First-principles data

Si (Fd-3m), interstitial As at the 90° Shockley partial, Burgers vector 1/6⟨112⟩, line along ⟨110⟩, glide plane (111), core structure: glide set, with the double-period reconstruction, one defect per 15.4 Å of line
functional: HSE06 on r2SCAN geometries
remark: the same calculation in r2SCAN missed its lab check; the core shifts or is rebuilt, so it depends on the defects' spacing
dislocation binding energy for a Fermi level 0.09 eV above the valence band maximum, positive if attractive: 2.36 eV
dislocation binding energy for a Fermi level 0.97 eV above the valence band maximum, positive if attractive: 2.74 eV

hexagonal silicon carbide (SiC) (P63mc, No. 186), Ni_i at the 90° C-core Shockley partial in the basal plane, 4H polytype, Burgers vector 1/3⟨1-100⟩, line along ⟨11-20⟩, glide plane (0001), core structure: glide set, with the single-period reconstruction, one defect per 12.3 Å of line
functional: r2SCAN
remark: this method missed its lab check in Si; the clean core has a lower form, which was corrected for
dislocation binding energy for a Fermi level 0.51 eV above the valence band maximum, positive if attractive: 2.27 eV
dislocation binding energy for a Fermi level 2.07 eV above the valence band maximum, positive if attractive: 2.27 eV